First-principles data

| Formula | Symmetry | Functional | Calculated band gap [eV] |
|---|---|---|---|
| RaAl2As2O7 | R32 | r2SCAN meta-GGA | 4.90 |
| FeScIn2O6 | R3 | HSE06 hybrid DFT | 3.90 |
| orthorhombic RbPSeS2 | Immm | HSE06 hybrid DFT | 2.30 |
| monoclinic Ca6Bi3P | C2/m | HSE06 hybrid DFT | 1.23 |
| monoclinic K3Mg2SbO6 | C2/m | HSE06 hybrid DFT | 5.02 |
| monoclinic NaAuS3 | C2/c | HSE06 hybrid DFT | 2.33 |
| cubic ZrIr7 | Fm-3m | r2SCAN meta-GGA | 0.00 |
| C5H3ClCuN2O2 | Pbcm | HSE06 hybrid DFT | 2.94 |